Relaxed structures from a DFT study of Co(iPr-dad)2 adsorbed on Si-terminated CoSi2(111) precovered with 0.7 iPr-dad per nm²

They can include metastable forms and reference structures, such as a clean host or a free molecule. Learned potentials proposed many of the starting structures, and made any amorphous part.

A slab (C24Co49H48N6Si96, net moment 0.6 μB), relaxed in rev-vdW-DF2 with the first 72 atoms held:
223
Lattice="13.1029 0 0 -6.5515 11.3475 0 0 0 32.5" pbc="T T F"
Si 4.368 0 6
Si 10.919 0 6
Si 1.092 1.891 6
Si 7.643 1.891 6
Si -2.184 3.783 6
Si 4.368 3.783 6
Si 1.092 5.674 6
Si 7.643 5.674 6
Si -2.184 7.565 6
Si 4.368 7.565 6
Si -5.46 9.456 6
Si 1.092 9.456 6
Co 2.184 0 6.772
Co 8.735 0 6.772
Co -1.092 1.891 6.772
Co 5.46 1.891 6.772
Co 2.184 3.783 6.772
Co 8.735 3.783 6.772
Co -1.092 5.674 6.772
Co 5.459 5.674 6.772
Co -4.368 7.565 6.772
Co 2.184 7.565 6.772
Co -1.092 9.456 6.772
Co 5.459 9.456 6.772
Si 0 0 7.544
Si 6.551 0 7.544
Si 3.276 1.891 7.544
Si 9.827 1.891 7.544
Si 0 3.783 7.544
Si 6.551 3.783 7.544
Si -3.276 5.674 7.544
Si 3.276 5.674 7.544
Si 0 7.565 7.544
Si 6.551 7.565 7.544
Si -3.276 9.456 7.544
Si 3.276 9.456 7.544
Si 2.184 0 9.088
Si 8.735 0 9.088
Si -1.092 1.891 9.088
Si 5.46 1.891 9.088
Si 2.184 3.783 9.088
Si 8.735 3.783 9.088
Si -1.092 5.674 9.088
Si 5.459 5.674 9.088
Si -4.368 7.565 9.088
Si 2.184 7.565 9.088
Si -1.092 9.456 9.088
Si 5.459 9.456 9.088
Co 0 0 9.861
Co 6.551 0 9.861
Co 3.276 1.891 9.861
Co 9.827 1.891 9.861
Co 0 3.783 9.861
Co 6.551 3.783 9.861
Co -3.276 5.674 9.861
Co 3.276 5.674 9.861
Co 0 7.565 9.861
Co 6.551 7.565 9.861
Co -3.276 9.456 9.861
Co 3.276 9.456 9.861
Si 4.368 0 10.633
Si 10.919 0 10.633
Si 1.092 1.891 10.633
Si 7.643 1.891 10.633
Si -2.184 3.783 10.633
Si 4.368 3.783 10.633
Si 1.092 5.674 10.633
Si 7.643 5.674 10.633
Si -2.184 7.565 10.633
Si 4.368 7.565 10.633
Si -5.46 9.456 10.633
Si 1.092 9.456 10.633
Si -0.002 0.007 12.18
Si 3.288 1.909 12.188
Si 9.817 1.889 12.18
Si -0.004 3.782 12.182
Si 6.545 3.781 12.179
Si 3.281 5.673 12.185
Si 9.803 5.671 12.187
Si 0 7.563 12.18
Si 6.548 7.559 12.18
Si 3.284 9.436 12.188
Si -3.275 9.457 12.177
Si 0 11.342 12.185
Co 4.366 0.001 12.933
Co 10.912 0.001 12.924
Co 1.1 1.896 12.934
Co 7.634 1.889 12.943
Co 10.909 3.779 12.934
Co 1.094 5.672 12.927
Co -2.188 7.563 12.928
Co 1.097 9.45 12.937
Co -5.461 9.462 12.925
Co 4.378 3.806 12.975
Co 7.613 5.669 12.985
Co 4.381 7.54 12.974
Si 2.19 0.011 13.71
Si -1.091 1.887 13.703
Si 5.458 1.897 13.718
Si 2.184 3.788 13.719
Si 8.725 3.776 13.694
Si -1.097 5.674 13.692
Si 2.185 7.557 13.718
Si 8.728 7.569 13.682
Si -1.091 9.456 13.709
Si 5.46 9.456 13.691
Si 2.184 11.341 13.709
Si 5.458 5.668 13.832
Si 10.922 0.002 15.231
Si 1.095 1.885 15.243
Si -2.164 3.771 15.237
Si 1.082 5.668 15.23
Si -2.177 7.569 15.238
Si 1.09 9.444 15.246
Si -5.443 9.507 15.22
Si -2.187 11.343 15.242
Si 7.627 1.875 15.261
Si 4.372 3.801 15.302
Si 7.615 5.659 15.307
Si 4.377 7.555 15.287
Co 2.191 0.011 16.023
Co -1.081 1.887 16.01
Co 5.448 1.88 16.014
Co 2.172 3.77 16.021
Co 8.746 3.754 15.966
Co -1.087 5.671 15.991
Co 2.183 7.557 16.021
Co 8.721 7.576 15.962
Co -1.095 9.446 16.017
Co 5.46 9.469 15.981
Co 2.178 11.335 16.014
Co 5.469 5.654 16.253
Si 9.856 1.855 16.64
Si -3.271 5.672 16.581
Si 3.279 1.89 16.714
Si -0.001 3.78 16.689
Si 3.195 5.652 16.674
Si 0.003 7.558 16.697
Si 6.583 7.67 16.666
Si -3.28 9.457 16.671
Si 3.276 9.464 16.67
Si -6.551 11.346 16.695
Si -0.011 11.328 16.677
Si 6.524 3.704 16.805
N 6.104 6.64 18.089
H 4.242 7.55 18.365
H 7.203 1.69 18.542
N 7.14 3.76 18.49
C 7.24 6.189 18.844
H -2.568 6.803 18.76
H -0.291 5.85 19.025
C 5.04 7.168 19.023
C 7.617 4.914 19.072
H 6.023 9.105 19.245
C 7.26 2.511 19.278
H 4.1 5.215 19.278
H 9.44 2.599 19.363
H 7.807 6.969 19.361
H -2.295 4.523 19.472
H -3.647 9.054 19.47
H 3.964 0.112 19.624
H 5.12 2.45 19.649
C -2.279 7.341 19.669
H -0.85 3.562 19.837
H 8.453 4.79 19.77
C 4.476 6.05 19.891
C 5.545 8.337 19.873
C 8.588 2.369 20.02
C -2.821 8.596 20.018
C -0.57 5.699 20.088
H -4.255 11.017 20.059
C 6.06 2.39 20.218
C -1.435 4.44 20.154
H 8.698 1.326 20.347
H 4.687 8.807 20.378
C 3.257 0.025 20.463
H 1.334 4.766 20.466
H 3.64 6.438 20.492
N -1.334 6.893 20.491
H 5.244 5.659 20.575
H 6.253 8.008 20.649
H 1.56 8.922 20.562
H 6.083 1.425 20.749
H 2.375 10.497 20.701
H 3.085 1.032 20.873
H 8.645 3.01 20.915
C 0.714 5.568 20.894
H 1.291 6.504 20.858
H 6.071 3.199 20.966
N -2.225 9.181 21.056
H -1.808 4.266 21.176
C 1.911 9.681 21.277
H -0.009 10.61 21.419
C -2.753 10.46 21.565
H 0.513 5.334 21.95
H 2.68 9.23 21.925
Co -1.159 7.98 22.013
C 0.739 10.204 22.117
H -1.902 10.964 22.053
H -4.676 9.669 22.2
H -3.259 6.341 22.421
H 8.043 0.849 22.51
C -3.808 10.184 22.643
N 0.076 9.084 22.81
H -4.156 11.129 23.088
C 1.161 11.318 23.08
H -1.366 4.919 23.242
H -3.392 9.55 23.438
C -3.194 6.015 23.47
N -0.932 6.931 23.548
H 9.306 5.102 23.585
H 6.872 0.271 23.723
H 1.997 11.009 23.724
C -1.741 5.749 23.873
C 0.661 8.547 23.896
H -3.629 6.805 24.103
C 0.065 7.361 24.333
H 1.535 8.991 24.374
H 0.374 6.839 25.24
C -1.652 5.306 25.333
H -2.329 4.455 25.494
H -0.641 4.978 25.611
H -1.956 6.119 26.01

A slab (C24Co49H48N6Si96, net moment 1.2 μB), relaxed in rev-vdW-DF2 with the first 72 atoms held:
223
Lattice="13.1029 0 0 -6.5515 11.3475 0 0 0 32.5" pbc="T T F"
Si 4.368 0 6
Si 10.919 0 6
Si 1.092 1.891 6
Si 7.643 1.891 6
Si -2.184 3.783 6
Si 4.368 3.783 6
Si 1.092 5.674 6
Si 7.643 5.674 6
Si -2.184 7.565 6
Si 4.368 7.565 6
Si -5.46 9.456 6
Si 1.092 9.456 6
Co 2.184 0 6.772
Co 8.735 0 6.772
Co -1.092 1.891 6.772
Co 5.46 1.891 6.772
Co 2.184 3.783 6.772
Co 8.735 3.783 6.772
Co -1.092 5.674 6.772
Co 5.459 5.674 6.772
Co -4.368 7.565 6.772
Co 2.184 7.565 6.772
Co -1.092 9.456 6.772
Co 5.459 9.456 6.772
Si 0 0 7.544
Si 6.551 0 7.544
Si 3.276 1.891 7.544
Si 9.827 1.891 7.544
Si 0 3.783 7.544
Si 6.551 3.783 7.544
Si -3.276 5.674 7.544
Si 3.276 5.674 7.544
Si 0 7.565 7.544
Si 6.551 7.565 7.544
Si -3.276 9.456 7.544
Si 3.276 9.456 7.544
Si 2.184 0 9.088
Si 8.735 0 9.088
Si -1.092 1.891 9.088
Si 5.46 1.891 9.088
Si 2.184 3.783 9.088
Si 8.735 3.783 9.088
Si -1.092 5.674 9.088
Si 5.459 5.674 9.088
Si -4.368 7.565 9.088
Si 2.184 7.565 9.088
Si -1.092 9.456 9.088
Si 5.459 9.456 9.088
Co 0 0 9.861
Co 6.551 0 9.861
Co 3.276 1.891 9.861
Co 9.827 1.891 9.861
Co 0 3.783 9.861
Co 6.551 3.783 9.861
Co -3.276 5.674 9.861
Co 3.276 5.674 9.861
Co 0 7.565 9.861
Co 6.551 7.565 9.861
Co -3.276 9.456 9.861
Co 3.276 9.456 9.861
Si 4.368 0 10.633
Si 10.919 0 10.633
Si 1.092 1.891 10.633
Si 7.643 1.891 10.633
Si -2.184 3.783 10.633
Si 4.368 3.783 10.633
Si 1.092 5.674 10.633
Si 7.643 5.674 10.633
Si -2.184 7.565 10.633
Si 4.368 7.565 10.633
Si -5.46 9.456 10.633
Si 1.092 9.456 10.633
Si 0.001 0.004 12.179
Si 6.562 0.01 12.187
Si 3.283 1.909 12.184
Si 9.822 1.893 12.183
Si -0.022 3.782 12.186
Si 6.55 3.784 12.18
Si 3.275 5.676 12.183
Si 9.805 5.667 12.188
Si 6.557 7.543 12.184
Si 0.004 7.567 12.18
Si 3.289 9.435 12.186
Si -3.272 9.458 12.175
Co 4.369 0.005 12.924
Co 1.095 1.896 12.93
Co 1.086 5.673 12.926
Co -2.183 7.564 12.918
Co -5.46 9.457 12.918
Co 1.102 9.455 12.931
Co 4.368 11.345 12.917
Co 7.65 1.911 12.957
Co 4.377 3.808 12.958
Co 10.891 3.781 12.959
Co 7.629 5.649 13.001
Co 4.382 7.538 12.969
Si 2.189 0.007 13.706
Si 8.741 0 13.702
Si 5.46 1.899 13.703
Si 12.008 1.888 13.705
Si 2.176 3.788 13.707
Si -1.102 5.675 13.702
Si -4.369 7.567 13.678
Si 2.186 7.558 13.714
Si 5.465 9.45 13.692
Si -1.088 9.46 13.697
Si 8.733 3.778 13.808
Si 5.46 5.669 13.821
Si 1.096 1.878 15.239
Si 1.078 5.672 15.228
Si -2.173 7.578 15.221
Si 1.097 9.449 15.24
Si -5.44 9.498 15.214
Si -2.192 11.339 15.231
Si 4.385 11.338 15.22
Si 7.634 1.891 15.264
Si 4.335 3.796 15.263
Si 10.903 3.773 15.272
Si 7.624 5.65 15.31
Si 4.38 7.554 15.284
Co 2.191 0.001 16.02
Co 8.735 0 16.001
Co -1.073 1.889 16.009
Co 5.441 1.883 15.997
Co 2.16 3.768 16.011
Co -1.088 5.673 16.006
Co 2.184 7.563 16.018
Co 8.723 7.569 15.953
Co -1.09 9.449 16.001
Co 5.466 9.461 15.988
Co 8.74 3.752 16.204
Co 5.46 5.641 16.239
Si 9.896 1.815 16.645
Si -3.235 5.725 16.614
Si -0.014 11.334 16.64
Si 3.273 1.888 16.703
Si 6.457 3.706 16.735
Si -0.002 3.783 16.707
Si 3.187 5.649 16.662
Si -0.002 7.563 16.695
Si 6.586 7.655 16.669
Si -3.27 9.447 16.679
Si 3.276 9.472 16.674
Si 6.553 11.343 16.701
N 7.621 3.779 18.126
N 6.093 6.576 18.078
H 7.617 1.709 18.383
H 4.235 7.487 18.368
C 7.887 4.976 18.822
C 7.245 6.154 18.811
H -2.974 7.207 18.817
C 7.689 2.587 19.046
C 5.032 7.095 19.021
H 9.875 2.742 19.201
H 4.131 5.119 19.25
H 6.002 9.03 19.26
H -4.294 9.357 19.347
H 5.544 2.58 19.41
H -1.465 5.773 19.406
H 7.693 6.928 19.443
H 1.059 10.819 19.356
H 2.821 0.449 19.495
H 8.771 4.93 19.467
H 0.672 7.016 19.601
H 0.259 9.263 19.649
C -2.783 7.803 19.716
C 9 2.499 19.827
C 4.469 5.962 19.873
C 5.537 8.251 19.884
C 6.484 2.601 19.983
C -3.493 8.99 19.996
C 0.368 10.289 20.032
H -0.619 10.77 19.974
H 9.129 1.468 20.189
H 0.841 5.367 20.244
C -1.168 6.161 20.4
C 0.348 6.339 20.407
H 4.683 8.706 20.404
C 3.17 0.662 20.518
H 4.261 0.78 20.492
H 3.607 6.327 20.451
H 6.508 1.721 20.642
H 6.493 3.503 20.615
H 5.227 5.589 20.579
N -1.859 7.443 20.608
H -5.747 10.616 20.555
H 9.003 3.163 20.706
H 6.255 7.922 20.652
H 2.726 1.618 20.838
H 2.979 10.169 20.799
H 2.229 8.585 21.121
N -3.122 9.622 21.11
H -1.159 4.175 21.277
H 0.681 6.751 21.373
H -2.702 5.052 21.482
C -1.607 5.161 21.472
C 2.302 9.624 21.475
C 0.919 10.284 21.452
C -3.784 10.886 21.48
C -5.308 10.747 21.555
H 1.031 11.332 21.798
Co -1.649 8.766 21.95
H 0.808 0.312 21.99
H -5.601 9.89 22.179
N -0.031 9.629 22.365
H -1.286 5.503 22.469
H 2.751 9.621 22.479
H -3.399 11.133 22.482
H -4.267 7.75 22.906
H -3.35 6.364 23.539
C 0.248 9.577 23.675
C -3.908 7.265 23.827
N -1.875 8.661 23.824
H 1.195 9.94 24.083
H -4.255 9.983 24.247
H 8.324 6.962 24.426
C -0.768 9.04 24.476
C -3.029 8.225 24.622
C -3.828 9.442 25.104
H -2.64 7.693 25.513
H -0.681 8.935 25.562
H -3.187 10.136 25.665
H -4.654 9.124 25.757

A slab (C24Co49H48N6Si96, net moment 0.4 μB), relaxed in rev-vdW-DF2 with the first 72 atoms held:
223
Lattice="13.1029 0 0 -6.5515 11.3475 0 0 0 32.5" pbc="T T F"
Si 4.368 0 6
Si 10.919 0 6
Si 1.092 1.891 6
Si 7.643 1.891 6
Si -2.184 3.783 6
Si 4.368 3.783 6
Si 1.092 5.674 6
Si 7.643 5.674 6
Si -2.184 7.565 6
Si 4.368 7.565 6
Si -5.46 9.456 6
Si 1.092 9.456 6
Co 2.184 0 6.772
Co 8.735 0 6.772
Co -1.092 1.891 6.772
Co 5.46 1.891 6.772
Co 2.184 3.783 6.772
Co 8.735 3.783 6.772
Co -1.092 5.674 6.772
Co 5.459 5.674 6.772
Co -4.368 7.565 6.772
Co 2.184 7.565 6.772
Co -1.092 9.456 6.772
Co 5.459 9.456 6.772
Si 0 0 7.544
Si 6.551 0 7.544
Si 3.276 1.891 7.544
Si 9.827 1.891 7.544
Si 0 3.783 7.544
Si 6.551 3.783 7.544
Si -3.276 5.674 7.544
Si 3.276 5.674 7.544
Si 0 7.565 7.544
Si 6.551 7.565 7.544
Si -3.276 9.456 7.544
Si 3.276 9.456 7.544
Si 2.184 0 9.088
Si 8.735 0 9.088
Si -1.092 1.891 9.088
Si 5.46 1.891 9.088
Si 2.184 3.783 9.088
Si 8.735 3.783 9.088
Si -1.092 5.674 9.088
Si 5.459 5.674 9.088
Si -4.368 7.565 9.088
Si 2.184 7.565 9.088
Si -1.092 9.456 9.088
Si 5.459 9.456 9.088
Co 0 0 9.861
Co 6.551 0 9.861
Co 3.276 1.891 9.861
Co 9.827 1.891 9.861
Co 0 3.783 9.861
Co 6.551 3.783 9.861
Co -3.276 5.674 9.861
Co 3.276 5.674 9.861
Co 0 7.565 9.861
Co 6.551 7.565 9.861
Co -3.276 9.456 9.861
Co 3.276 9.456 9.861
Si 4.368 0 10.633
Si 10.919 0 10.633
Si 1.092 1.891 10.633
Si 7.643 1.891 10.633
Si -2.184 3.783 10.633
Si 4.368 3.783 10.633
Si 1.092 5.674 10.633
Si 7.643 5.674 10.633
Si -2.184 7.565 10.633
Si 4.368 7.565 10.633
Si -5.46 9.456 10.633
Si 1.092 9.456 10.633
Si 13.099 0.001 12.181
Si 3.287 1.874 12.188
Si 9.828 1.89 12.182
Si 0 3.785 12.18
Si 6.553 3.783 12.178
Si -3.268 5.691 12.186
Si 3.277 5.672 12.186
Si -0.006 7.567 12.179
Si 6.552 7.56 12.179
Si -3.274 9.452 12.18
Si 3.254 9.451 12.189
Si -0.004 11.341 12.186
Co 1.094 1.897 12.924
Co 7.643 1.892 12.927
Co -2.183 3.787 12.935
Co 4.368 3.777 12.934
Co 1.091 5.676 12.939
Co 7.648 5.674 12.935
Co 4.371 7.564 12.931
Co 7.637 9.454 12.93
Co 4.363 11.34 12.933
Co -2.175 7.584 12.988
Co 1.064 9.456 12.968
Co -2.172 11.321 12.969
Si 8.729 0.001 13.706
Si -1.091 1.888 13.7
Si 5.464 1.886 13.706
Si 2.188 3.78 13.708
Si 8.736 3.786 13.704
Si -1.087 5.677 13.694
Si 5.461 5.67 13.715
Si -4.37 7.571 13.698
Si 2.178 7.564 13.702
Si 5.448 9.453 13.712
Si -4.37 11.344 13.69
Si -1.088 9.448 13.826
Si 1.089 1.893 15.233
Si 7.65 1.903 15.231
Si 4.383 3.775 15.244
Si 10.919 3.772 15.241
Si 7.641 5.669 15.247
Si 4.383 7.562 15.241
Si 7.586 9.462 15.226
Si 4.376 11.34 15.242
Si 1.104 5.675 15.26
Si -2.169 7.574 15.315
Si 1.067 9.449 15.299
Si -2.187 11.33 15.281
Co 2.167 0 15.979
Co -1.09 1.885 16.003
Co 5.462 1.883 16.003
Co 2.197 3.78 16.011
Co 8.735 3.778 16.008
Co -1.084 5.654 15.967
Co 5.472 5.662 16.024
Co 2.202 7.564 15.99
Co 8.721 7.581 15.984
Co 5.441 9.452 16.03
Co 2.195 11.345 16.001
Co -1.087 9.433 16.237
Si 6.601 0.043 16.643
Si 9.836 1.883 16.645
Si 3.291 5.676 16.645
Si 9.821 5.67 16.646
Si -0.002 0.003 16.693
Si 3.267 1.889 16.664
Si 0.013 3.753 16.661
Si 6.559 3.771 16.721
Si 6.543 7.565 16.697
Si 3.267 9.449 16.704
Si -3.382 9.479 16.667
Si 0.095 7.541 16.815
N -2.237 9.391 18.079
H 4.43 0.112 18.367
H 7.702 1.557 18.644
N -0.153 7.202 18.554
H 1.708 6.307 18.692
C -2.382 8.176 18.832
C -2.184 10.572 19.021
H 9.935 2.172 19.077
C -1.418 7.273 19.1
H 5.333 2.527 19.161
H -4.357 10.673 19.222
H 3.986 4.4 19.274
H -3.355 8.025 19.296
H -0.027 10.411 19.304
C 0.912 6.607 19.395
C 7.481 2.168 19.527
H -0.068 4.662 19.491
H 5.108 5.699 19.725
H 7.721 7.111 19.716
H 1.867 8.531 19.742
C 6.212 2.74 19.775
H 7.752 5.335 19.821
H -1.697 6.464 19.786
H 2.694 11.263 19.818
C -0.945 10.512 19.905
C -3.46 10.687 19.86
H 10.977 0.195 20.107
C 4.347 5.01 20.118
C 9.777 2 20.165
C 0.463 5.359 20.157
C 8.037 6.259 20.341
C 1.477 7.683 20.326
H 3.102 0.296 20.404
C 9.964 0.501 20.412
H 9.135 6.273 20.433
H 5.683 0.088 20.498
N 8.398 2.428 20.451
H -1.296 2.607 20.549
H 3.499 5.603 20.488
H 1.347 4.837 20.55
H -1.002 9.657 20.595
H -3.531 9.881 20.605
H 10.616 3.928 20.693
H 3.577 2.453 20.806
C 10.795 2.861 20.899
N 6.18 3.522 20.852
H 2.296 7.282 20.942
H -0.187 5.598 21.014
H 0.692 8.056 21.003
C 4.898 4.131 21.242
H 9.825 0.251 21.475
H 6.309 6.292 21.609
C 3.887 3.062 21.669
C 7.403 6.354 21.732
H 7.276 8.498 21.752
Co 7.718 3.447 21.896
H 10.751 2.712 21.987
H 2.986 3.536 22.087
H 5.121 4.754 22.122
H 4.32 2.399 22.434
C 7.713 7.705 22.375
H -4.306 7.89 22.435
N 7.8 5.18 22.533
H 7.376 0.872 22.558
H 9.7 1.243 23.407
H 7.283 7.792 23.384
N 8.619 3.019 23.482
C 7.615 0.803 23.63
C 8.617 5.315 23.591
H 1.25 11.093 23.872
C 8.84 1.653 23.972
H 8.932 6.284 23.974
H 6.739 1.148 24.201
C 9.03 4.099 24.154
H 9.614 4.042 25.073
C 9.171 1.564 25.461
H 9.26 0.507 25.749
H 10.123 2.053 25.71
H 8.374 2.019 26.068

A slab (C24Co49H48N6Si96, net moment 1.3 μB), relaxed in rev-vdW-DF2 with the first 72 atoms held:
223
Lattice="13.1029 0 0 -6.5515 11.3475 0 0 0 32.5" pbc="T T F"
Si 4.368 0 6
Si 10.919 0 6
Si 1.092 1.891 6
Si 7.643 1.891 6
Si -2.184 3.783 6
Si 4.368 3.783 6
Si 1.092 5.674 6
Si 7.643 5.674 6
Si -2.184 7.565 6
Si 4.368 7.565 6
Si -5.46 9.456 6
Si 1.092 9.456 6
Co 2.184 0 6.772
Co 8.735 0 6.772
Co -1.092 1.891 6.772
Co 5.46 1.891 6.772
Co 2.184 3.783 6.772
Co 8.735 3.783 6.772
Co -1.092 5.674 6.772
Co 5.459 5.674 6.772
Co -4.368 7.565 6.772
Co 2.184 7.565 6.772
Co -1.092 9.456 6.772
Co 5.459 9.456 6.772
Si 0 0 7.544
Si 6.551 0 7.544
Si 3.276 1.891 7.544
Si 9.827 1.891 7.544
Si 0 3.783 7.544
Si 6.551 3.783 7.544
Si -3.276 5.674 7.544
Si 3.276 5.674 7.544
Si 0 7.565 7.544
Si 6.551 7.565 7.544
Si -3.276 9.456 7.544
Si 3.276 9.456 7.544
Si 2.184 0 9.088
Si 8.735 0 9.088
Si -1.092 1.891 9.088
Si 5.46 1.891 9.088
Si 2.184 3.783 9.088
Si 8.735 3.783 9.088
Si -1.092 5.674 9.088
Si 5.459 5.674 9.088
Si -4.368 7.565 9.088
Si 2.184 7.565 9.088
Si -1.092 9.456 9.088
Si 5.459 9.456 9.088
Co 0 0 9.861
Co 6.551 0 9.861
Co 3.276 1.891 9.861
Co 9.827 1.891 9.861
Co 0 3.783 9.861
Co 6.551 3.783 9.861
Co -3.276 5.674 9.861
Co 3.276 5.674 9.861
Co 0 7.565 9.861
Co 6.551 7.565 9.861
Co -3.276 9.456 9.861
Co 3.276 9.456 9.861
Si 4.368 0 10.633
Si 10.919 0 10.633
Si 1.092 1.891 10.633
Si 7.643 1.891 10.633
Si -2.184 3.783 10.633
Si 4.368 3.783 10.633
Si 1.092 5.674 10.633
Si 7.643 5.674 10.633
Si -2.184 7.565 10.633
Si 4.368 7.565 10.633
Si -5.46 9.456 10.633
Si 1.092 9.456 10.633
Si 6.556 -0.001 12.183
Si 13.079 0.005 12.186
Si 3.253 1.888 12.185
Si 9.831 1.887 12.179
Si 0.004 3.782 12.183
Si 6.557 3.763 12.187
Si -3.265 5.659 12.186
Si 3.28 5.671 12.179
Si 0.013 7.586 12.185
Si 6.549 7.561 12.177
Si -3.277 9.454 12.179
Si 3.283 9.478 12.188
Co 4.366 -0.001 12.918
Co 4.364 3.772 12.929
Co 1.098 5.681 12.924
Co 7.645 5.669 12.922
Co -2.181 7.564 12.927
Co 4.366 7.568 12.922
Co 7.637 9.456 12.92
Co 10.903 0.022 13.007
Co 1.063 1.892 12.965
Co 7.659 1.867 12.961
Co -2.165 3.762 12.954
Co 1.108 9.481 12.964
Si 5.457 1.883 13.705
Si 2.18 3.784 13.71
Si 8.741 3.775 13.691
Si -1.08 5.679 13.698
Si 5.459 5.669 13.696
Si 2.192 7.574 13.711
Si 8.737 7.557 13.696
Si -1.09 9.46 13.708
Si 5.459 9.457 13.696
Si -4.377 11.346 13.689
Si 8.735 0 13.82
Si 12.006 1.891 13.816
Si 4.362 3.779 15.236
Si 1.1 5.687 15.225
Si 7.636 5.681 15.231
Si -2.195 7.566 15.233
Si 4.372 7.553 15.224
Si -5.436 9.416 15.215
Si -2.197 11.332 15.22
Si 10.907 0.02 15.318
Si 1.079 1.884 15.28
Si 7.646 1.887 15.269
Si -2.155 3.798 15.258
Si 1.099 9.473 15.28
Co 5.458 1.881 16.006
Co 2.185 3.781 16.013
Co 8.733 3.79 15.98
Co -1.09 5.696 16
Co 5.452 5.675 16
Co 8.732 7.549 16.004
Co 2.181 7.557 16.016
Co -1.101 9.433 16.011
Co 5.468 9.464 15.982
Co -4.366 11.336 15.983
Co 11.988 1.906 16.225
Co 2.158 11.345 16.224
Si 6.536 3.792 16.639
Si 3.286 1.881 16.671
Si 9.815 2.002 16.719
Si 0.024 3.872 16.651
Si 3.274 5.673 16.696
Si 9.83 5.664 16.672
Si 0.003 7.558 16.707
Si 6.539 7.578 16.684
Si 3.306 9.376 16.667
Si -3.281 9.457 16.686
Si -6.485 11.277 16.674
Si -0.1 11.316 16.661
N 12.489 0.904 18.079
N 9.307 0.988 18.133
H 1.082 2.091 18.334
H 7.515 2.034 18.358
H 7.164 5.7 18.673
C 11.55 0.126 18.826
C 10.208 0.167 18.843
C 0.364 1.59 19.003
C 8.247 1.565 19.037
H -3.833 7.13 19.038
H -0.927 3.339 19.228
H 9.352 3.424 19.305
H 0.691 10.977 19.271
H -4.987 11.133 19.265
H 5.449 10.696 19.452
H 3.171 10.779 19.493
H 5.734 4.251 19.644
H 4.617 6.518 19.576
C 7.508 5.995 19.669
H -1.681 7.22 19.675
C 7.514 0.514 19.869
C 1.154 0.608 19.871
C -0.343 2.642 19.851
C 8.864 2.649 19.917
C 8.677 6.755 19.876
H -3.141 9.288 19.89
H 3.529 5.2 20.073
H 6.58 0.956 20.249
H 2.005 1.141 20.324
H 0.401 3.229 20.411
C 4.416 5.783 20.369
H 8.084 3.144 20.513
H -1.028 2.17 20.573
H 9.607 2.217 20.606
C 5.611 4.847 20.572
H 0.548 0.19 20.689
H 8.106 0.184 20.738
N 6.853 5.618 20.768
C -1.642 7.138 20.772
H -1.544 6.074 21.03
C -3.048 9.22 20.986
N 8.998 6.982 21.145
H -0.736 7.664 21.11
H 4.182 6.316 21.304
H 6.773 8.956 21.256
H -2.17 9.812 21.285
C -2.882 7.761 21.426
H -3.943 9.671 21.436
H 5.176 8.214 21.494
H 4.42 3.364 21.604
C 5.37 3.902 21.744
H 5.378 9.969 21.732
H 6.175 3.161 21.84
C 5.858 8.988 21.869
H 10.053 4.437 22.08
Co 7.675 6.289 22.343
H -2.762 7.733 22.521
H 5.313 4.468 22.688
H 8.132 2.873 22.844
C 10.408 4.414 23.122
H -2.008 3.562 23.239
H -2.136 5.341 23.312
C 6.188 8.775 23.341
H -5.052 9.894 23.339
N 6.84 7.475 23.555
H 6.612 10.878 23.725
C 8.494 2.954 23.878
N 8.307 5.415 23.909
H 5.243 8.783 23.922
C 7.089 9.897 23.873
H 9.173 2.109 24.073
C 9.228 4.283 24.078
H 7.631 2.872 24.555
C 6.845 6.979 24.798
H 7.294 9.767 24.945
C 7.655 5.851 24.993
H 9.611 4.315 25.117
H 6.272 7.447 25.605
H 7.774 5.366 25.967
